Calculated properties

interstitial H near the interface of amorphous Al2O3 on SnO(001), 0.4 Å inside a-Al2O3 from interface 1, coordinated by 1 O (q = +1) or 1 Sn (q = -1); TASK (remark: one site in one model; its depth differs with its charge; the same calculation in HSE06 missed its lab check); Et − Ev (+1/-1), SnO 0.43 eV